{"compound": "cubic Si(110)/CdSb-type ZnAs(010) junction", "method": "r2SCAN+rVV10", "W_sep [J m⁻²]": 2.05, "shortest distance across the interface [Å]": 2.31, "interfacial dipole [eV]": 0.586}
{"compound": "InAs(001)/Sr interface", "method": "r2SCAN with HSE06 band edges", "remark": "this method failed a lab check: a barrier's change between two contacts on one III–V crystal; this method failed a lab check: a barrier's change between two nitrides or other such compounds on Si or Ge", "n-type Schottky barrier height [eV]": -0.889, "p-type Schottky barrier height [eV]": 1.14}
{"compound": "orthorhombic InZn2Mg2NS4", "space_group": "Pca21", "method": "HSE", "minimum vertical separation between the two lowest conduction bands near the CBM (HSE06, up to 5 eV) [eV]": 1.74}
{"compound": "P42/mnm MgF2(110) on Pbcn MgTe2O5(110)", "method": "r2SCAN+rVV10 with HSE06 band edges", "valence band offset (MgF2 relative to MgTe2O5) [eV]": -5.02, "conduction band offset (MgF2 relative to MgTe2O5) [eV]": 1.34}
{"compound": "TaN(10-11) [P-62m]/cubic BN(110) Schottky contact", "method": "r2SCAN+rVV10 with HSE06 band edges", "remark": "this method failed a lab check: a barrier's change between two metals on one substrate", "n-type Schottky barrier height [eV]": 3.25, "p-type Schottky barrier height [eV]": 2.54}
{"compound": "CdTe(001)/CoSi2 interface", "method": "r²SCAN", "interfacial energy γ [J m⁻²]": 1.38}
{"compound": "TiO2(101) [I41/amd]/cubic BaZrO3(110) junction", "method": "r2SCAN+rVV10", "W_sep [J m⁻²]": 1.47, "shortest distance across the interface [Å]": 1.84, "interfacial dipole [eV]": 1.39}
{"compound": "tetragonal Nb2Be intermetallic", "space_group": "I4/mcm", "method": "r²SCAN", "atomic volume [Å3/atom]": 14.8}